Computed values

Crystal & Symmetry & System & Functional & γ$_{surf}$ [J m-2] \\
\hline
Pt2PdSn & P4/mmm & (100) surface, ending in half a plane of PtPd over PtSn & DFT (r2SCAN) & 1.92 \\
Y3Ag2Zn9 & Immm & (011) surface, ending in half a plane of Zn over Zn and YAgZn & DFT (r2SCAN) & 1.24 \\
Co4Ga3Ge & P4/mmm & (110) surface, ending in Co4Ga3Ge over Co4Ga3Ge & DFT (r2SCAN) & 1.37 \\
Sm$_2$C$_3$N$_6$(100) & C2/m & N termination above C & DFT (r2SCAN) & 0.48 \\